Simulation summary

In2Ga3AlP6 (Cm, No. 8), (100)-plane biaxial strain: +1.6%, cell clamped out of plane by DFT (PBEsol) → hole mass (harmonic mean over directions) 0.232 m_e, energy relative to the unstrained cell 6.107 meV/atom, mean in-plane stress, positive in tension 2.814 GPa
CdZn3SSe3 (R3m, No. 160), +2% axial strain in the [1-100] direction by revTPSS → hole mass (harmonic mean over directions) 0.282 m_e